Calculated properties

With PBEsol, we obtain for neutral interstitial Cs in ordered Cs0.25Rb0.75H (space group Pm-3m, No. 221) (cell size N_atoms = 32) a maximum host-atom displacement Δr_max of 2.601 Å.
With PBEsol, we obtain for neutral interstitial Zn in ZnCdMg2O4 (space group P3m1, No. 156) (cell size N_atoms = 32) a maximum host-atom displacement Δr_max of 1.260 Å.
With r2SCAN+D3(BJ), we obtain for a neutral H interstitial in bismuth telluroiodide (space group P3m1, No. 156) (cell size N_atoms = 27) a maximum host-atom displacement Δr_max of 0.201 Å.
With PBEsol, we obtain for neutral interstitial In in CuAu-ordered In0.5Ga0.5P (space group P-4m2, No. 115) (cell size N_atoms = 32) a maximum host-atom displacement Δr_max of 2.353 Å.
With PBEsol, we obtain for a neutral C interstitial in Al3MgB8 (space group Pmmm, No. 47) (cell size N_atoms = 48) a maximum host-atom displacement Δr_max of 0.741 Å.
Calculations on neutral interstitial Ga in ordered Ga0.5Al0.5N (space group P3m1, No. 156) (cell size N_atoms = 48) with PBE yield a maximum host-atom displacement Δr_max of 1.880 Å.
Calculations on a neutral Xe interstitial in Na4Br3Cl (space group P4/mmm) (under +1% of biaxial strain in the (001) plane, 32-atom cell) with PBEsol yield a maximum host-atom displacement Δr_max of 2.133 Å.
Calculations on a neutral O-site vacancy (site 2 of 4) in scandium niobate (space group Pmc2_1, No. 26) (cell size N_atoms = 24) with PBE yield a maximum host-atom displacement Δr_max of 0.147 Å.
With r2SCAN, we obtain for neutral interstitial Al in ordered AlP0.25As0.75 (space group Amm2, No. 38) (cell size N_atoms = 64) a maximum host-atom displacement Δr_max of 0.205 Å.
With r2SCAN, we obtain for neutral interstitial N in AlSc3YN5 (space group Cm, No. 8) (cell size N_atoms = 50) a maximum host-atom displacement Δr_max of 0.668 Å.
With PBE, we obtain for a neutral N interstitial in gold (cell size N_atoms = 27) a maximum host-atom displacement Δr_max of 0.241 Å.
With PBEsol, we obtain for a neutral H interstitial in In2AlN3 (space group Imm2) (30-atom cell) a maximum host-atom displacement Δr_max of 0.174 Å.
With PBEsol, we obtain for a neutral Li interstitial in Cd6S5Te (space group P3m1, No. 156) (cell size N_atoms = 36) a maximum host-atom displacement Δr_max of 0.188 Å.
Calculations on a neutral Sn interstitial in α-PbO2-type SnO2 (space group Pbcn) (48-atom cell) with r2SCAN (remark: doubtful: a label or description may not fit the structure that was computed) yield a maximum host-atom displacement Δr_max of 1.926 Å.
With r2SCAN, we obtain for a neutral Li interstitial in wurtzite magnesium oxide (space group P6_3mc, No. 186) (cell size N_atoms = 48) a maximum host-atom displacement Δr_max of 0.216 Å.
Calculations on a neutral Y interstitial in YGaN2 (space group P-4m2) (32-atom cell) with PBEsol yield a maximum host-atom displacement Δr_max of 1.092 Å.
With PBE, we obtain for a neutral H interstitial in molybdenum mononitride (space group P6_3/mmc, No. 194) (cell size N_atoms = 32) a maximum host-atom displacement Δr_max of 0.093 Å.
With PBE+D3(BJ), we obtain for a neutral H interstitial in TiVI6 (space group P-31m) (24-atom cell) a maximum host-atom displacement Δr_max of 0.234 Å.
Calculations on a neutral H interstitial in GeHf5N8 (space group I-4, No. 82) (cell size N_atoms = 28) with PBE yield a maximum host-atom displacement Δr_max of 0.178 Å.
With r2SCAN, we obtain for neutral interstitial Ge in SnGeSi10 (space group Cm, No. 8) (cell size N_atoms = 36) a maximum host-atom displacement Δr_max of 0.147 Å.
Calculations on a neutral O-site vacancy (site 3 of 5) in WHfO5 (space group Pm, No. 6) (cell size N_atoms = 28) with PBE yield a maximum host-atom displacement Δr_max of 1.400 Å.
With PBE, we obtain for a neutral H interstitial in NiCoTiSi6 (space group P3m1, No. 156) (cell size N_atoms = 36) a maximum host-atom displacement Δr_max of 0.092 Å.
With PBEsol, we obtain for a neutral H interstitial in β-cesium chloride (cell size N_atoms = 32) a maximum host-atom displacement Δr_max of 0.033 Å.
Calculations on a neutral H interstitial in ordered Zr0.5Ti0.5N (space group R-3m, No. 166) (cell size N_atoms = 32) with PBE yield a maximum host-atom displacement Δr_max of 0.125 Å.
With PBE, we obtain for a neutral Li interstitial in indium nitride (cell size N_atoms = 36) a maximum host-atom displacement Δr_max of 0.133 Å.
Calculations on a neutral Li interstitial in TiZrHfGeO8 (space group I-4, No. 82) (cell size N_atoms = 24) with PBEsol yield a maximum host-atom displacement Δr_max of 0.198 Å.
Calculations on neutral interstitial C in Sr2Na2CS (space group P-6, No. 174) (cell size N_atoms = 36) with PBEsol yield a maximum host-atom displacement Δr_max of 0.343 Å.
Calculations on a neutral H interstitial in silicon (cell size N_atoms = 32) with PBEsol yield a maximum host-atom displacement Δr_max of 0.437 Å.
With LDA, we obtain for neutral interstitial Ti in AgTi (space group P4/nmm, No. 129) (cell size N_atoms = 32) a maximum host-atom displacement Δr_max of 0.563 Å.
With PBE, we obtain for a neutral N interstitial in HfZrH4 (space group C2/m) (24-atom cell) a maximum host-atom displacement Δr_max of 0.189 Å.
Calculations on a neutral H interstitial in Sn3Pt2 (space group P6_3/mmc, No. 194) (cell size N_atoms = 30) with PBEsol yield a maximum host-atom displacement Δr_max of 0.176 Å.
Calculations on a neutral N interstitial in WGeSi (space group I4mm, No. 107) (cell size N_atoms = 27) with PBEsol yield a maximum host-atom displacement Δr_max of 0.218 Å.